1. reduced-density amorphous InGaZnO4 (ρ = 4.75 g cm⁻³), O atom (bonded to 1 Ga and 2 Zn at 1.86 to 1.96 Å), undefected host, quenched structure no. 2: LAK on r²SCAN geometries (remark: such values missed their lab check; a learned potential made the glass) quadrupole coupling C_Q of ¹⁷O 4.32 MHz